DFT (PBEsol) predicts that Sb diffusion along the coincidence interface of Rh(111) with Al-terminated α-Al2O3(0001) (matched at 3:1 surface cells, rotated by 30°, Al2O3 strained by -2.2% and -2.2%) (remark: the same calculation in r2SCAN missed its lab check; an idealized interface; the cell's two interfaces act on each other across the thin layer) has a [-101] diffusion activation energy, migration plus any defect formation of 2.60 eV, a [1-21] diffusion activation energy, migration plus any defect formation of 2.60 eV, a minimum activation energy over directions, referenced to bulk diffusion of -1.10 eV and a segregation-corrected activation energy difference, Qgb + E_seg − Q_bulk (easiest direction) of -2.05 eV.